First-principles data

At the GGA-PBEsol level, Pt2CuAl2 (P4/mbm) shows a density of states within about 0.4 eV of the Fermi level of 0.244 states/eV per atom.